DFT results

Ge2TeS6 (P21) by r²SCAN+rVV10 -> total magnetic moment per atom 0.00 Bohr magnetons per atom
V2P (Amm2) by r²SCAN -> total magnetic moment per atom 0.00 Bohr magnetons per atom
GeNbO4 (Pc) by r²SCAN -> total magnetic moment per atom 0.00 Bohr magnetons per atom
Sr4Fe6PoO12Te (I4mm) by r²SCAN -> total magnetic moment per atom 0.00 Bohr magnetons per atom
WTc2O7 (I-4m2) by SCAN -> total magnetic moment per atom 0.00 Bohr magnetons per atom
Fe7Al27N34 (C222) by r²SCAN -> total magnetic moment per atom 0.00 Bohr magnetons per atom
Ca3Pb2Sn4 (Cmmm) by r²SCAN+rVV10 -> total magnetic moment per atom 0.00 Bohr magnetons per atom
Y2AgCuO4 (R-3m) by r²SCAN -> total magnetic moment per atom 0.00 Bohr magnetons per atom
Bi2IrO6 (R-3) by r²SCAN -> total magnetic moment per atom 0.00 Bohr magnetons per atom
Ga2ReN3 (P3) by r²SCAN -> total magnetic moment per atom 0.00 Bohr magnetons per atom
Ag2Bi2O3 (Pm) by r²SCAN+rVV10 -> total magnetic moment per atom 0.00 Bohr magnetons per atom
CoGaNbO6 (Pc) by r²SCAN+U (remark: the magnetic order is undecided) -> total magnetic moment per atom 0.11 Bohr magnetons per atom